amorphous In-Zn mixed oxide with a molar In-to-Zn ratio of 1:1, O atom (bonded to 2 In and 2 Zn at 1.97 to 2.24 Å), melt-quench model no. 5, without defects by r²SCAN with semicore states (remark: such values missed their lab check; a learned potential made the glass; the sign means little, as η is near 1) => ¹⁷O NMR quadrupolar coupling parameter C_Q -1.07 MHz
amorphous Ga-Zn oxide (Ga:Zn = 5:1), O atom (bonded to 3 Ga; 2.89 Å from the defect) at an O vacancy holding one H (charge -1; as H on metal; the missing O was bonded to 2 Ga and 1 Zn; nearest metals Ga at 1.6 Å, Ga at 1.6 Å, Zn at 2.3 Å, Ga at 2.9 Å and Ga at 3.1 Å) by LAK on r²SCAN geometries (remark: such values missed their lab check; a learned potential made the glass; metals trap two of the electrons) => ¹⁷O NMR quadrupolar coupling parameter C_Q 5.78 MHz
amorphous In-Ga mixed oxide with a molar In-to-Ga ratio of 3:1, O atom (bonded to 2 In and 1 Ga at 1.82 to 2.14 Å), melt-quench model no. 5, without defects by LAK on r²SCAN geometries (remark: such values missed their lab check; a learned potential made the glass) => ¹⁷O NMR quadrupolar coupling parameter C_Q 3.58 MHz
amorphous In-Ga-Zn oxide (In:Ga:Zn = 3:2:1), O atom (neighbours Zn at 1.86 Å (which has 4 O), In at 2.07 Å (5 O), In at 2.09 Å (5 O); 1.98 Å from the defect) at an O vacancy (charge +2; the missing O was bonded to 2 In, 1 Ga and 1 Zn; nearest metals In at 2.5 Å, Zn at 2.5 Å, In at 2.6 Å, Ga at 3.1 Å and Ga at 3.1 Å) by r2SCAN (remark: such values missed their lab check; a learned potential made the glass) => ¹⁷O NMR quadrupolar coupling parameter C_Q 4.98 MHz, electric-field-gradient (EFG) asymmetry η 0.31
amorphous Ga-Zn mixed oxide with a molar Ga-to-Zn ratio of 1:1, O atom (bonded to 3 Ga at 1.83 to 1.89 Å), melt-quench model no. 7, without defects by LAK on r²SCAN geometries (remark: such values missed their lab check; a learned potential made the glass) => ¹⁷O NMR quadrupolar coupling parameter C_Q 4.61 MHz
amorphous Ga-Zn oxide (Ga:Zn = 1:2), O atom (bonded to 2 Ga and 1 Zn; 3.36 Å from the defect) at an O vacancy (charge 0; the missing O was bonded to 1 Ga and 3 Zn; nearest metals Ga at 1.4 Å, Zn at 2.0 Å, Zn at 2.4 Å, Zn at 2.5 Å and Ga at 3.4 Å) by r2SCAN (remark: such values missed their lab check; a learned potential made the glass; includes a lasting rearrangement of the glass) => ¹⁷O NMR quadrupolar coupling parameter C_Q 4.62 MHz, electric-field-gradient (EFG) asymmetry η 0.70
amorphous In-Zn mixed oxide with a molar In-to-Zn ratio of 1:5, O atom (bonded to 1 In and 3 Zn at 1.94 to 2.33 Å), melt-quench model no. 6, without defects by r²SCAN with semicore states (remark: such values missed their lab check; a learned potential made the glass) => ¹⁷O NMR quadrupolar coupling parameter C_Q -2.40 MHz
In-Ga-Zn oxide (amorphous, 2:3:1 metal atomic ratio), O atom (bonded to 2 Ga and 2 Zn at 1.90 to 2.15 Å), melt-quench model no. 8, without defects by r²SCAN with semicore states (remark: such values missed their lab check; a learned potential made the glass; the sign means little, as η is near 1) => ¹⁷O NMR quadrupolar coupling parameter C_Q -2.51 MHz
amorphous In-Zn mixed oxide with a molar In-to-Zn ratio of 2:1, O atom (bonded to 3 In and 1 Zn; 3.99 Å from the defect) at interstitial H (charge -1; as a hydroxyl; nearest metals Zn at 2.4 Å, In at 2.8 Å, In at 2.9 Å, In at 3.0 Å and In at 3.1 Å) by HSE06 on r²SCAN geometries (remark: such values missed their lab check; a learned potential made the glass; metals trap two of the electrons, and in HSE06 such forms are almost never as stable as charge +1) => ¹⁷O NMR quadrupolar coupling parameter C_Q 2.35 MHz
In-Ga-Zn oxide (amorphous, 1:4:1 metal atomic ratio), O atom (bonded to 2 Ga and 1 Zn at 1.83 to 1.97 Å), melt-quench model no. 4, without defects by LAK on r²SCAN geometries (remark: such values missed their lab check; a learned potential made the glass) => ¹⁷O NMR quadrupolar coupling parameter C_Q 3.49 MHz
a-In2O3, O atom (bonded to 4 In at 2.09 to 2.41 Å), melt-quench model no. 5, without defects by LAK on r²SCAN geometries (remark: such values missed their lab check; a learned potential made the glass) => ¹⁷O NMR quadrupolar coupling parameter C_Q -2.83 MHz
amorphous InGaZnO4 of low density (4.75 g/cm³), O atom (bonded to 2 Ga and 1 Zn; 2.56 Å from the defect) at an O vacancy holding one H (charge -1; as H on metal; the missing O was bonded to 2 In, 1 Ga and 1 Zn; nearest metals In at 1.7 Å, Ga at 2.0 Å, In at 2.4 Å, Zn at 2.7 Å and Zn at 3.4 Å) by r2SCAN (remark: such values missed their lab check; a learned potential made the glass; it may ionize in a larger cell; metals trap two of the electrons, and in HSE06 such forms are almost never as stable as charge +1) => ¹⁷O NMR quadrupolar coupling parameter C_Q 4.09 MHz, electric-field-gradient (EFG) asymmetry η 0.59